First-principles data

Task: estimate the scattering in proportion to the density of states in r2SCAN with spin-orbit coupling result for BiZnHoO (space group P4/nmm) (temperature: 300, doping: 20).
Answer: thermopower at 300 K for electron doping of 10²⁰ cm⁻³ in the DOS scattering model 20 uV/K and Seebeck coefficient at 300 K and a hole concentration of 10²⁰ cm⁻³ (scattering rate proportional to the DOS) 30 uV/K